DFT results

r²SCAN gives Al$_{3}$Ta$_{2}$ [Cmcm] (at 20 GPa) a longest distance from Ta to its first shell of neighbours of 2.978 Å and a change in volume of -9.827 %.
PET-MAD-S 1.6 (machine-learned potential) predicts that Cs2SnCl2At2 [I4/mmm] has a formation energy of -1.5 eV per atom.
LDA gives Co4Al2Si3Ge [Cm] (at 15 GPa) a density of states within about 0.2 eV of the Fermi level of 0.271 states/eV per atom.
LDA gives Cl$_{2}$HfI$_{4}$Zr [C2] a volume of 32 Å³ per atom.
vdW-DF3-opt2 predicts that Ge2HfSiO8 [Pmmm] has a mean electron effective mass of 0.30 electron masses.
PET-MAD-S 1.6 (machine-learned potential) gives AgSnSr [P$\bar{6}$2m] a volume of 27 Å³ per atom.
LAK predicts that Al$_{3}$As$_{4}$In$_{2}$Sb [Imm2] (on the lattice of Ga2Al3As4Sb) has a calculated smallest direct gap of 1.422 eV.
SevenNet-0 (machine-learned potential) predicts that Ga$_{2}$Pd$_{5}$Sr [Immm] (-1.2% biaxial strain in the (100) plane) has an energy relative to the unstrained cell of 2.186 meV/atom and a mean in-plane stress, positive in tension of -1.619 GPa.